[MACE-MPA-0 (machine-learned potential)] VRe2Sn [Ama2]: enthalpy of formation = 0.25 eV/atom